First-principles data

barium tantalum oxide BaTaO3 (No. 221), (1 1 1) facet | r2SCAN+rVV10 | surface energy γ: 1.74 J/m2
YNb3O6 (P6322) | r2SCAN | shear modulus: 108 GPa | Young's modulus (Y): 268 GPa
yttrium bismuth selenide YBi2Se4 (No. 166) | r2SCAN+D4, from the Fermi surface | average plasma frequency: 2.39 eV
gadolinium bismuth iron oxide GdBiFe2O6 (No. 26) | HSE06, on the structure from r2SCAN | ε∞ (HSE06): 5.92
In3Sn3RuSi2AsO8 (No. 160) | r2SCANh | calculated smallest direct band-gap energy Eg,dir: 2.54 eV | calculated fundamental gap including spin–orbit effects: 2.52 eV | mass density: 6.38 g/cc | decomposition energy ΔEd (compound minus competing phases): 232 meV per atom
intermetallic ScNiIn (No. 189) | LDA | mass density: 7.27 g/cc | decomposition energy ΔEd (compound minus competing phases): 15 meV per atom | Fermi-level density of states: 0.88 per eV per atom
LaB3O6 (No. 15), temperature: 300 | r2SCAN | maximum directional lattice thermal conductivity at 300 K from the Boltzmann transport equation with r2SCAN: 10.22 W/m·K | isotope-pure κph at T = 300 K, averaged over directions (BTE, r2SCAN): 5.79 W/m·K | 4ph scattering rate Γ_4ph normalised by the total rate for heat-carrying modes at 300 K (BTE with r2SCAN force constants): 13.1 % | Λ50 at 300 K (phonon BTE, r2SCAN): 14.0 nm | BTE-calculated LTC along the a axis at 300 K using r2SCAN: 6.95 W/m·K | κph(300 K) parallel to b from the Peierls–Boltzmann equation at the r²SCAN level: 3.42 W/m·K
titanium aluminum carbide Ti6Al4C7 (No. 187) | r2SCAN | K0: 190 GPa
magnesium titanium boride Mg2TiB6 (No. 55), (2 3 1) facet | r2SCAN | surface energy γ: 2.05 J/m2
zirconium niobium nitride ZrNbN (No. 129) | isotropic Eliashberg theory in PBEsol | superconducting transition temperature from isotropic Eliashberg theory: 5.8 K
Co2Al4O9 (P-3c1) | r2SCAN | K0: 261 GPa
SiAs3 (No. 166) | r2SCAN | shear modulus: 16 GPa | Young's modulus (Y): 38 GPa